Relaxed structures from a DFT study of Cl on Sb's site in Al8SbAs7 (F-43m)

They can include metastable forms and reference structures, such as a clean host or a free molecule. Learned potentials proposed many of the starting structures, and made any amorphous part.

A periodic cell (Al32As28ClSb3, charge +2), relaxed in r2SCAN:
64
Lattice="0 11.485 0 -11.485 0 0 0 0 11.485" pbc="T T T"
As -2.847 2.84 0.03
As -8.649 8.642 0.031
Al -4.338 1.429 1.429
Al -1.438 4.329 1.43
Al -10.061 7.151 1.429
Al -7.16 10.052 1.43
Al -9.932 1.559 1.542
Al -7.251 4.24 1.501
Al -4.249 7.241 1.504
Al -1.562 9.929 1.549
As -0.038 2.846 2.849
As -11.458 8.633 2.849
As -8.644 11.451 2.847
As -2.858 0.031 2.851
As -5.741 2.872 2.868
As -8.619 5.749 2.868
As -2.877 5.736 2.869
As -5.754 8.614 2.87
Al -7.25 1.5 4.233
Al -9.99 4.24 4.235
Al -1.51 7.241 4.241
Al -4.25 9.979 4.243
Al -1.435 1.425 4.334
Al -4.318 4.311 4.313
Al -7.178 7.171 4.313
Al -10.063 10.053 4.333
Sb -5.75 0.001 5.745
As -0.003 0 5.746
As -8.61 2.879 5.738
As -2.874 2.87 5.736
As -5.744 5.746 5.737
Sb -0.005 5.74 5.745
As -8.62 8.615 5.735
As -2.877 8.613 5.746
Al -10.051 1.438 7.144
Al -4.236 1.498 7.247
Al -7.17 4.318 7.167
Al -4.319 7.17 7.172
Al -9.992 7.251 7.246
Al -7.255 9.981 7.249
Al -1.439 10.051 7.155
Al -1.508 4.233 7.251
As -8.636 0.041 8.631
As -11.449 2.85 8.632
As -5.742 2.878 8.606
As -8.611 5.746 8.605
As -2.874 5.747 8.613
As -5.741 8.615 8.613
As -0.037 8.638 8.639
As -2.85 11.452 8.641
Al -9.957 9.962 9.945
Al -7.148 1.436 10.046
Al -1.52 1.525 9.954
Al -4.235 4.235 9.986
Al -10.053 4.34 10.045
Al -7.254 7.254 9.985
Al -1.436 7.15 10.055
Al -4.338 10.053 10.054
As -8.632 2.857 11.441
As -5.749 0 11.483
Sb -5.748 5.742 11.478
As -0.004 5.74 11.483
As -2.86 8.63 11.45
Cl -0.022 11.477 11.469

A periodic cell (Al32As28ClSb3), relaxed in r2SCAN:
64
Lattice="0 11.485 0 -11.485 0 0 0 0 11.485" pbc="T T T"
As -5.741 0.003 0
As -2.839 2.844 0.005
As -0.002 5.748 0
As -8.645 8.65 0.006
Sb -5.82 5.669 0.091
Al -4.301 1.431 1.435
Al -1.45 4.327 1.434
Al -10.059 7.188 1.435
Al -7.162 10.039 1.434
Al -4.272 7.217 1.496
Al -1.525 9.965 1.482
Al -7.385 4.105 1.614
Al -9.382 2.107 2.1
As -2.832 0.012 2.836
As -0.094 2.871 2.844
As -11.477 8.657 2.836
As -8.618 11.395 2.844
As -5.667 2.862 2.879
As -8.627 5.823 2.879
As -2.868 5.756 2.868
As -5.733 8.621 2.869
Al -7.322 1.572 4.155
Al -9.917 4.168 4.155
Al -1.486 7.239 4.249
Al -4.25 10.003 4.249
Al -1.436 1.447 4.316
Al -4.286 4.31 4.316
Al -7.179 7.203 4.317
Al -10.043 10.054 4.316
As -11.477 0.012 5.736
Sb -5.776 0.052 5.705
Sb -11.437 5.712 5.705
As -5.745 5.744 5.738
As -2.871 8.618 5.743
As -8.601 2.889 5.793
As -2.863 2.872 5.753
As -8.618 8.627 5.753
Al -10.043 1.447 7.171
Al -4.25 1.496 7.235
Al -7.172 4.318 7.202
Al -1.491 4.256 7.237
Al -9.994 7.239 7.234
Al -4.317 7.172 7.175
Al -7.233 9.998 7.237
Al -1.432 10.058 7.152
As -8.637 0.018 8.636
As -11.472 2.852 8.637
As -5.729 2.874 8.619
As -2.88 5.744 8.622
As -8.616 5.76 8.62
As -5.745 8.608 8.622
As -0.031 8.631 8.625
As -2.858 11.459 8.626
Al -7.163 1.439 10.041
Al -1.518 1.497 9.957
Al -10.051 4.325 10.041
Al -4.266 4.256 10.018
Al -7.234 7.223 10.018
Al -9.988 9.968 9.953
Al -1.442 7.158 10.053
Al -4.331 10.047 10.053
As -8.662 2.827 11.365
Cl -0.152 11.341 11.362
As -2.875 8.615 11.461

A periodic cell (Al32As28ClSb3, charge +1, atomic moments summing to 0.2 μB), relaxed in r2SCAN with forces of up to 0.17 eV/Å left:
64
Lattice="0 11.485 0 -11.485 0 0 0 0 11.485" pbc="T T T"
As -5.744 0.002 0.003
As -2.842 2.84 0.016
Sb -5.757 5.729 0.028
As -0.001 5.745 0.003
As -8.649 8.648 0.015
Al -4.316 1.431 1.437
Al -1.448 4.331 1.43
Al -10.058 7.173 1.437
Al -7.159 10.041 1.43
Al -7.277 4.212 1.531
Al -4.25 7.239 1.504
Al -1.517 9.973 1.481
Al -9.582 1.907 1.903
As -2.836 0.016 2.837
As -11.473 8.653 2.837
As -5.713 2.869 2.872
As -0.072 2.887 2.875
As -2.869 5.749 2.872
As -8.62 5.776 2.873
As -5.741 8.62 2.872
As -8.603 11.417 2.875
Al -7.263 1.524 4.222
Al -9.965 4.226 4.223
Al -1.496 7.245 4.247
Al -4.245 9.994 4.246
Al -1.44 1.431 4.328
Al -4.303 4.311 4.314
Al -7.178 7.186 4.315
Al -10.058 10.049 4.327
As -11.483 0.005 5.743
Sb -5.749 0.022 5.736
As -2.866 2.872 5.746
Sb -11.468 5.739 5.736
As -5.747 5.742 5.738
As -8.617 8.623 5.746
As -2.873 8.617 5.746
As -8.608 2.88 5.765
Al -10.048 1.441 7.165
Al -4.242 1.5 7.244
Al -1.497 4.248 7.245
Al -7.173 4.317 7.187
Al -9.99 7.247 7.244
Al -4.321 7.169 7.171
Al -7.241 9.993 7.244
Al -1.435 10.054 7.157
As -8.643 0.023 8.641
As -11.467 2.846 8.642
As -5.737 2.875 8.618
As -2.875 5.749 8.618
As -8.613 5.753 8.618
As -5.741 8.615 8.617
As -0.03 8.633 8.632
As -2.857 11.458 8.632
Al -7.155 1.431 10.043
Al -1.523 1.5 9.96
Al -4.245 4.247 10
Al -10.058 4.335 10.043
Al -7.241 7.243 10.001
Al -9.989 9.966 9.959
Al -1.438 7.157 10.056
Al -4.332 10.051 10.056
As -8.613 2.877 11.404
Cl -0.129 11.362 11.392
As -2.862 8.627 11.46

A periodic cell (Al32As28ClSb3, charge +1, atomic moments summing to 0.2 μB), relaxed in r2SCAN with forces of up to 0.15 eV/Å left:
64
Lattice="0 11.485 0 -11.485 0 0 0 0 11.485" pbc="T T T"
As -2.861 2.852 0.006
Sb -5.762 5.738 0.022
As -8.664 8.653 0.012
Al -4.34 1.44 1.426
Al -1.463 4.341 1.419
Al -10.076 7.178 1.426
Al -7.173 10.05 1.421
Al -7.294 4.216 1.516
Al -4.256 7.25 1.494
Al -1.518 9.995 1.467
Al -9.553 1.954 1.949
As -2.846 0.029 2.82
As 0 8.671 2.823
As -5.735 2.876 2.869
As -0.096 2.886 2.856
As -8.633 5.781 2.863
As -2.886 5.756 2.864
As -5.755 8.621 2.858
As -8.62 11.416 2.866
Al -7.28 1.516 4.215
Al -9.973 4.21 4.196
Al -1.502 7.253 4.231
Al -4.25 9.995 4.226
Al -1.455 1.445 4.316
Al -4.325 4.323 4.311
Al -7.193 7.191 4.308
Al -10.075 10.059 4.318
Sb -5.749 0.017 5.73
As -0.016 0.016 5.732
As -2.887 2.881 5.739
Sb -11.468 5.747 5.717
As -5.765 5.753 5.737
As -8.634 8.628 5.737
As -2.882 8.622 5.732
As -8.622 2.878 5.757
Al -1.449 10.067 7.144
Al -10.071 1.444 7.156
Al -4.26 1.508 7.237
Al -7.192 4.321 7.178
Al -1.506 4.262 7.225
Al -10.002 7.25 7.237
Al -4.334 7.182 7.164
Al -7.259 10.001 7.236
As -8.663 0.031 8.638
As -11.483 2.856 8.633
As -5.76 2.876 8.61
As -8.635 5.752 8.614
As -2.89 5.754 8.602
As -5.764 8.62 8.611
As -0.049 8.641 8.621
As -2.872 11.461 8.624
Al -1.568 1.528 9.93
Al -9.987 9.95 9.936
Al -7.181 1.441 10.046
Al -10.082 4.338 10.046
Al -4.264 4.252 9.983
Al -7.256 7.239 9.993
Al -1.459 7.17 10.044
Al -4.35 10.055 10.052
As -8.637 2.88 11.401
Cl -0.153 11.354 11.383
As -5.762 0.01 11.477
As -0.025 5.761 11.478
As -2.871 8.647 11.453

A periodic cell (Al32As28ClSb3, charge +1, atomic moments summing to 0.2 μB), relaxed in r2SCAN:
64
Lattice="0 11.485 0 -11.485 0 0 0 0 11.485" pbc="T T T"
As -5.747 0.007 0.005
As -2.859 2.857 0.033
Sb -5.742 5.747 0.004
As -0.007 5.751 0.006
As -8.626 8.631 0.041
Cl -0.173 11.471 0.035
Al -4.332 1.442 1.448
Al -1.449 4.333 1.44
Al -10.068 7.175 1.444
Al -7.163 10.057 1.442
Al -7.254 4.251 1.511
Al -4.247 7.255 1.507
Al -1.52 10.008 1.491
Al -9.843 1.664 1.659
As -11.479 8.664 2.837
As -2.854 0.032 2.852
As -5.742 2.881 2.877
As -0.046 2.876 2.872
As -8.626 5.764 2.873
As -2.879 5.75 2.875
As -5.751 8.624 2.875
As -8.625 11.458 2.868
Al -7.249 1.51 4.248
Al -9.987 4.248 4.243
Al -1.507 7.257 4.24
Al -4.244 9.99 4.243
Al -1.448 1.437 4.334
Al -4.317 4.319 4.32
Al -7.186 7.185 4.314
Al -10.066 10.056 4.325
Sb -5.742 0.005 5.747
As -0.009 0.008 5.75
As -2.874 2.88 5.746
As -5.751 5.753 5.747
Sb -0.002 5.752 5.745
As -8.627 8.625 5.735
As -2.876 8.623 5.749
As -8.618 2.882 5.752
Al -10.06 1.449 7.165
Al -7.18 4.317 7.182
Al -4.318 7.182 7.181
Al -7.255 9.987 7.248
Al -1.45 10.06 7.168
Al -4.24 1.505 7.254
Al -1.503 4.242 7.257
Al -9.988 7.254 7.251
As -8.623 0.054 8.624
As -5.744 2.882 8.617
As -8.618 5.748 8.618
As -2.874 5.755 8.619
As -5.743 8.624 8.62
As -0.047 8.626 8.623
As -2.859 11.469 8.644
As -11.469 2.846 8.652
Al -9.837 9.835 9.829
Al -1.544 1.522 9.98
Al -4.239 4.244 9.992
Al -10.061 4.334 10.049
Al -7.25 7.252 9.99
Al -7.157 1.446 10.056
Al -1.448 7.167 10.062
Al -4.329 10.05 10.057
As -8.625 2.875 11.446
As -2.854 8.647 11.469

A periodic cell (Al32As28ClSb3), relaxed in r2SCAN:
64
Lattice="0 11.485 0 -11.485 0 0 0 0 11.485" pbc="T T T"
As -2.942 2.904 0.023
As -11.481 5.737 -0.001
As -8.576 8.62 0.047
As -5.767 11.475 -0.001
Al -9.812 0.986 1.015
Al -4.371 1.426 1.437
Al -1.37 4.235 1.425
Al -10.045 7.176 1.413
Al -7.277 4.226 1.494
Al -4.261 7.143 1.511
Al -1.72 9.923 1.54
Al -7.104 9.979 1.497
As -11.378 2.62 2.628
As -0.008 8.685 2.795
As -2.932 0.014 2.906
As -5.763 2.88 2.885
As -8.646 5.731 2.873
As -2.821 5.686 2.863
As -5.693 8.542 2.927
As -8.564 11.425 2.869
Al -10.037 4.138 4.147
Al -1.376 1.428 4.245
Al -7.269 1.491 4.244
Al -1.481 7.24 4.23
Al -4.3 4.305 4.308
Al -7.2 7.143 4.334
Al -4.248 9.96 4.311
Al -10.043 10.062 4.306
As -8.647 2.868 5.74
As -2.83 2.862 5.694
Sb -11.456 5.736 5.73
As -5.733 5.735 5.743
As -8.645 8.602 5.748
As -11.483 11.479 5.738
Sb -5.794 11.463 5.732
As -2.819 8.61 5.782
Al -4.269 1.501 7.15
Al -10.057 1.41 7.183
Al -1.49 4.241 7.234
Al -7.2 4.324 7.153
Al -4.3 7.171 7.172
Al -1.373 10.048 7.238
Al -10.042 7.32 7.329
Al -7.281 9.983 7.255
As -8.6 0.043 8.635
As -5.701 2.914 8.554
As -8.65 5.735 8.606
As -2.829 5.781 8.613
As -5.767 8.589 8.598
As -2.959 11.457 8.551
As -0.025 2.805 8.67
As -11.379 8.833 8.842
Al -1.742 1.553 9.912
Al -7.118 1.482 9.994
Al -4.257 4.307 9.967
Al -7.275 7.233 9.986
Al -4.369 10.035 10.048
Al -10.056 4.294 10.066
Al -1.377 7.23 10.05
Al -9.84 10.488 10.516
As -8.589 2.854 11.432
Cl -0.983 11.41 11.394
Sb -5.793 5.726 11.482
As -2.954 8.543 11.467

A periodic cell (Al64As56ClSb7, charge +2), relaxed in r2SCAN:
128
Lattice="-11.485 0 11.485 0 11.485 11.485 -11.485 11.485 0" pbc="T T T"
As -2.849 2.85 0.03
Sb -5.74 5.741 0.009
As -8.634 8.634 0.03
As -2.852 0.025 2.854
As -5.734 2.872 2.871
As -0.029 2.855 2.855
As -8.613 5.75 2.871
As -2.874 5.736 2.874
As -11.46 8.633 2.852
As -5.749 8.611 2.874
As -8.63 11.457 2.854
Al -4.311 4.31 4.312
Al -7.173 7.172 4.312
Al -10.059 10.058 4.339
Al -12.911 12.909 4.339
Sb -5.745 0.01 5.747
As -8.611 2.873 5.747
As -2.87 2.871 5.734
Sb -11.474 5.739 5.747
As -5.742 5.741 5.743
Sb -0.01 5.745 5.745
As -8.613 8.614 5.734
As -2.874 8.61 5.748
Sb -5.738 11.475 5.747
As -14.351 8.62 5.752
As -11.485 11.484 5.757
As -8.618 14.352 5.752
Al -7.174 4.311 7.174
Al -9.991 7.243 7.242
Al -4.312 7.172 7.174
Al -7.242 9.991 7.242
Al -12.917 10.053 7.19
Al -10.052 12.917 7.189
Al -15.727 12.979 7.241
Al -12.978 15.728 7.242
As -8.635 0.029 8.636
As -11.457 2.847 8.637
As -5.748 2.872 8.612
As -8.612 5.737 8.612
As -2.871 5.75 8.613
As -14.35 5.751 8.62
As -17.219 8.62 8.62
As -11.486 8.615 8.617
As -5.735 8.614 8.613
As -0.03 8.633 8.632
As -14.355 11.484 8.616
As -8.614 11.487 8.616
As -2.85 11.455 8.633
As -11.483 14.355 8.615
As -5.751 14.352 8.62
As -8.619 17.22 8.62
Al -7.242 7.243 9.991
Al -9.995 9.996 9.995
Al -12.975 12.976 9.995
Al -15.727 15.728 9.991
Al -10.056 4.338 10.056
Al -12.916 7.187 10.054
Al -15.782 10.054 10.054
Al -4.338 10.057 10.058
Al -18.631 12.913 10.057
Al -7.187 12.917 10.054
Al -10.053 15.783 10.054
Al -12.912 18.631 10.059
As -8.632 2.852 11.458
Sb -5.743 5.742 11.473
As -11.483 5.753 11.484
As -14.354 8.616 11.484
As -8.616 8.615 11.487
As -2.853 8.631 11.46
As -17.216 11.486 11.485
Sb -11.485 11.487 11.485
As -5.754 11.484 11.486
As -14.355 14.355 11.487
As -8.614 14.355 11.483
As -11.486 17.215 11.486
Al -12.913 4.341 12.913
Al -10.054 7.188 12.916
Al -18.628 10.057 12.913
Al -7.188 10.054 12.917
Al -15.782 12.917 12.917
Al -4.338 12.911 12.912
Al -12.916 15.782 12.918
Al -10.059 18.631 12.912
Al -15.728 7.242 12.977
Al -12.975 9.996 12.976
Al -9.994 12.976 12.975
Al -18.72 15.735 12.993
Al -7.24 15.729 12.978
Al -15.737 18.719 12.992
Al -13.042 21.414 13.039
Al -21.408 13.049 13.05
As -8.618 5.752 14.351
As -11.482 8.616 14.355
As -5.751 8.62 14.352
As -14.354 11.488 14.355
As -8.616 11.483 14.355
As -17.219 14.352 14.352
As -11.486 14.354 14.356
As -14.351 17.22 14.352
Al -12.977 7.242 15.727
Al -15.728 9.992 15.728
Al -18.717 12.992 15.738
Al -7.24 12.978 15.727
Al -21.461 15.736 15.736
Al -9.991 15.729 15.728
Al -12.991 18.718 15.738
Al -15.736 21.464 15.737
Al -10.054 10.054 15.783
Al -12.916 12.916 15.784
Al -15.798 15.799 15.8
Al -18.657 18.658 15.799
As -8.619 8.62 17.22
As -11.483 11.486 17.218
As -14.35 14.352 17.22
As -17.227 17.229 17.229
Al -12.914 10.056 18.628
Al -10.055 12.915 18.632
Al -15.73 12.993 18.725
Al -12.992 15.729 18.727
Al -18.656 15.799 18.658
Al -21.463 18.723 18.722
Al -15.798 18.658 18.659
Al -18.724 21.463 18.725
Al -13.029 13.025 21.428
Al -21.421 21.417 21.418
Al -15.729 15.73 21.463
Al -18.721 18.722 21.464
Cl -11.492 11.492 22.94

A periodic cell (Al64As56ClSb7), relaxed in r2SCAN:
128
Lattice="-11.485 0 11.485 0 11.485 11.485 -11.485 11.485 0" pbc="T T T"
As -2.832 2.839 0.019
As -8.645 8.652 0.018
As -2.83 0.023 2.84
As -0.097 2.855 2.843
As -11.464 8.657 2.834
As -8.637 11.382 2.841
As -5.732 2.874 2.869
As -2.873 5.746 2.875
As -8.611 5.752 2.87
Al -4.303 4.313 4.313
Al -7.17 7.185 4.31
Al -10.041 10.056 4.329
Al -12.908 12.931 4.329
As -2.869 2.875 5.743
Sb -11.486 5.744 5.748
As -5.738 5.749 5.742
As -14.345 8.621 5.744
As -8.609 8.614 5.744
As -2.88 8.612 5.734
Sb -17.224 11.484 5.742
As -8.613 2.873 5.75
As -11.481 11.487 5.751
As -8.608 14.362 5.805
Al -7.167 4.314 7.177
Al -9.98 7.243 7.24
Al -4.305 7.181 7.179
Al -7.217 10.02 7.212
Al -12.909 10.057 7.183
Al -10.044 12.927 7.189
Al -15.727 12.988 7.238
Al -12.951 15.756 7.213
As -8.639 0.022 8.648
As -11.463 2.838 8.649
As -5.738 2.875 8.611
As -8.607 5.745 8.606
As -2.88 5.732 8.608
As -14.346 5.752 8.619
As -17.218 8.621 8.619
As -11.482 8.615 8.615
As -5.752 8.609 8.605
As -0.03 8.622 8.62
As -14.351 11.488 8.613
As -8.612 11.486 8.61
As -2.867 11.456 8.617
As -11.485 14.359 8.611
As -5.739 14.356 8.618
As -8.616 17.235 8.62
Al -10.042 4.334 10.047
Al -7.217 7.215 10.015
Al -9.979 9.992 9.99
Al -4.337 10.043 10.04
Al -7.179 12.918 10.042
Al -12.973 12.987 9.992
Al -15.762 15.757 10.023
Al -10.053 15.791 10.044
Al -12.929 18.634 10.04
Al -12.907 7.183 10.057
Al -15.781 10.058 10.055
Al -18.635 12.929 10.054
As -8.643 2.847 11.374
Cl -0.142 11.358 11.351
Sb -17.216 5.746 11.48
As -11.477 5.75 11.488
As -14.35 8.615 11.481
As -8.608 8.616 11.483
As -2.866 8.621 11.454
As -17.214 11.488 11.485
Sb -11.483 11.481 11.485
As -5.745 11.485 11.478
As -14.354 14.36 11.479
As -8.612 14.358 11.476
As -11.487 17.226 11.478
Sb -17.299 17.169 11.56
Al -12.916 4.335 12.925
Al -10.043 7.197 12.921
Al -7.177 10.05 12.913
Al -18.635 10.055 12.923
Al -15.773 12.926 12.919
Al -4.321 12.913 12.911
Al -12.922 15.792 12.912
Al -10.057 18.647 12.911
Al -15.723 7.245 12.985
Al -12.977 9.991 12.987
Al -9.991 12.979 12.974
Al -7.234 15.735 12.971
Al -15.753 18.703 12.964
Al -13.004 21.456 12.96
Al -18.848 15.602 13.094
Al -20.857 13.596 13.589
As -5.739 8.62 14.348
As -14.347 17.235 14.348
As -8.613 5.812 14.358
As -17.222 8.613 14.356
As -11.482 8.616 14.357
As -14.355 11.486 14.354
As -8.612 11.481 14.353
As -17.153 14.357 14.36
As -11.49 14.358 14.353
Al -18.835 13.082 15.613
Al -21.378 15.629 15.624
Al -12.956 7.223 15.748
Al -15.754 10.021 15.748
Al -7.237 12.978 15.73
Al -9.994 15.734 15.731
Al -12.982 18.737 15.712
Al -15.716 21.467 15.712
Al -10.053 10.05 15.788
Al -12.924 12.918 15.786
Al -15.775 15.802 15.794
Al -18.654 18.675 15.796
As -8.616 8.621 17.227
As -11.489 11.483 17.22
Sb -17.28 11.558 17.171
As -14.349 14.355 17.227
Sb -22.905 17.184 17.17
As -17.223 17.23 17.227
Al -12.927 10.046 18.631
Al -10.057 12.912 18.644
Al -15.747 12.976 18.704
Al -12.99 15.714 18.738
Al -18.656 15.802 18.673
Al -21.482 18.71 18.705
Al -15.794 18.66 18.654
Al -18.737 21.465 18.734
Al -13.006 12.968 21.446
Al -21.479 21.447 21.441
Al -15.712 15.716 21.462
Al -18.734 18.737 21.467

A periodic cell (Al64As56ClSb7), relaxed in r2SCAN:
128
Lattice="-11.485 0 11.485 0 11.485 11.485 -11.485 11.485 0" pbc="T T T"
Sb -5.763 5.772 0.016
As -5.765 2.885 2.887
As -8.622 5.77 2.888
Al -12.849 12.921 4.233
Al -4.284 4.302 4.304
Al -7.142 7.169 4.315
Al -10.042 10.064 4.29
As -5.709 5.74 5.742
As -14.361 8.617 5.744
As -8.625 8.595 5.713
As -11.481 11.479 5.724
Sb -5.766 11.466 5.709
As -8.634 14.349 5.72
As -14.29 14.353 5.691
Sb -5.763 0.014 5.774
As -8.621 2.885 5.772
Al -7.14 4.311 7.172
Al -9.99 7.224 7.227
Al -4.286 7.178 7.181
Al -7.257 9.981 7.218
Al -12.907 10.053 7.168
Al -10.055 12.911 7.161
Al -15.671 12.984 7.198
Al -12.947 15.752 7.215
As -14.36 5.741 8.62
As -8.623 5.71 8.598
As -17.21 8.614 8.616
As -11.484 8.604 8.606
As -5.768 8.596 8.597
As -20.054 11.538 8.634
As -14.338 11.479 8.61
As -8.62 11.484 8.605
As -2.953 11.461 8.561
As -17.133 14.391 8.577
As -11.467 14.362 8.608
As -5.788 14.371 8.597
As -14.291 17.276 8.612
As -8.634 17.253 8.622
Al -7.256 7.216 9.984
Al -9.993 9.985 9.988
Al -4.368 10.041 10.043
Al -7.197 12.922 10.047
Al -18.567 12.97 10.001
Al -12.961 12.985 9.985
Al -15.671 15.771 9.983
Al -12.851 18.735 10.045
Al -10.041 4.288 10.066
Al -12.907 7.166 10.054
Al -15.78 10.053 10.057
Al -10.056 15.811 10.059
As -20.05 14.341 11.433
As -11.482 5.721 11.48
Sb -5.765 5.708 11.469
As -20.053 8.631 11.541
As -14.337 8.607 11.482
As -8.62 8.602 11.486
As -2.952 8.558 11.464
Cl -0.974 11.448 11.452
As -17.206 11.484 11.487
Sb -11.479 11.484 11.487
As -5.774 11.482 11.483
As -14.338 14.359 11.49
As -8.62 14.364 11.484
As -2.949 14.4 11.51
As -11.483 17.247 11.491
Al -21.285 12.474 12.477
Al -12.849 4.231 12.923
Al -10.056 7.158 12.913
Al -7.198 10.046 12.922
Al -15.779 12.914 12.918
Al -4.37 12.922 12.924
Al -12.907 15.802 12.917
Al -10.041 18.678 12.905
Al -15.672 7.195 12.987
Al -18.566 9.997 12.973
Al -12.962 9.982 12.987
Al -9.992 12.983 12.984
Al -18.734 15.706 12.983
Al -7.255 15.751 12.986
Al -15.794 18.683 12.994
Al -13.219 21.42 13.032
As -22.848 14.103 14.105
As -20.048 11.429 14.344
As -11.503 20.171 14.282
As -14.29 5.688 14.355
As -8.633 5.719 14.351
As -17.134 8.573 14.396
As -11.467 8.604 14.365
As -5.789 8.597 14.372
As -14.337 11.486 14.363
As -8.621 11.483 14.366
As -2.949 11.508 14.402
As -17.21 14.355 14.357
As -11.485 14.363 14.365
As -14.36 17.225 14.352
Al -21.52 15.622 15.623
Al -18.734 12.981 15.708
Al -9.989 15.741 15.744
Al -12.987 18.747 15.708
Al -12.948 7.212 15.755
Al -15.671 9.98 15.773
Al -10.056 10.056 15.813
Al -12.908 12.915 15.803
Al -7.254 12.984 15.752
Al -15.794 15.799 15.801
Al -18.704 18.641 15.818
Al -15.79 21.46 15.766
As -11.483 11.489 17.248
As -14.359 14.35 17.228
Sb -22.893 17.224 17.226
As -17.237 17.226 17.228
Sb -11.507 17.226 17.227
As -14.29 8.609 17.279
As -8.634 8.62 17.254
Al -18.705 15.816 18.642
Al -12.851 10.043 18.736
Al -10.041 12.903 18.68
Al -15.794 12.991 18.684
Al -12.986 15.705 18.75
Al -15.796 18.653 18.656
Al -21.525 18.83 18.832
Al -18.735 21.474 18.751
As -11.502 14.278 20.175
As -22.851 20.346 20.347
Al -13.22 13.029 21.422
Al -15.79 15.764 21.462
Al -18.734 18.749 21.477
Al -21.291 21.994 21.997

A periodic cell (Al32As28ClSb3), relaxed in r2SCAN with forces of up to 0.18 eV/Å left:
64
Lattice="0 11.485 0 -11.485 0 0 0 0 11.485" pbc="T T T"
As -8.639 8.612 0.031
As -2.852 2.839 0.098
Cl -11.29 11.343 0.124
Al -4.346 1.428 1.423
Al -1.445 4.301 1.449
Al -10.062 7.13 1.429
Al -7.162 10.026 1.437
Al -9.983 1.432 1.467
Al -7.259 4.228 1.491
Al -4.273 7.202 1.482
Al -1.57 9.878 1.585
As -2.866 0.002 2.838
As -0.012 2.803 2.817
As -5.768 2.851 2.863
As -8.639 5.722 2.878
As -2.88 5.733 2.868
As -11.462 8.583 2.88
As -5.751 8.589 2.874
As -8.638 11.432 2.852
Al -7.253 1.473 4.244
Al -1.438 1.411 4.297
Al -10.037 4.225 4.252
Al -4.331 4.288 4.284
Al -7.193 7.149 4.314
Al -1.503 7.181 4.281
Al -10.061 10.034 4.334
Al -4.272 9.98 4.26
As -2.889 2.841 5.658
As -8.634 2.855 5.722
As -5.753 5.722 5.741
As -8.636 8.586 5.741
As -2.879 8.595 5.727
As -0.016 11.467 5.741
Sb -5.723 0.039 5.784
Sb -0.1 5.636 5.831
Al -10.051 1.417 7.159
Al -7.222 4.3 7.163
Al -10.034 7.213 7.239
Al -4.33 7.18 7.174
Al -7.256 9.975 7.234
Al -1.444 10.012 7.162
Al -4.143 1.563 7.339
Al -1.632 4.067 7.396
As -5.806 2.875 8.587
As -8.635 5.741 8.608
As -2.891 5.804 8.623
As -5.768 8.6 8.611
As -2.848 11.362 8.627
As -8.647 11.483 8.634
As -11.373 2.795 8.669
As -0.011 8.646 8.66
Al -2.126 2.093 9.373
Al -4.152 4.129 9.902
Al -7.182 1.434 10.03
Al -10.051 4.304 10.047
Al -7.255 7.221 9.99
Al -9.982 9.995 10.03
Al -4.345 10.038 10.035
Al -1.438 7.166 10.051
Sb -5.728 5.68 11.426
As -8.648 2.826 11.466
As -0.017 5.722 11.481
As -2.864 8.624 11.462
As -5.761 11.475 11.472
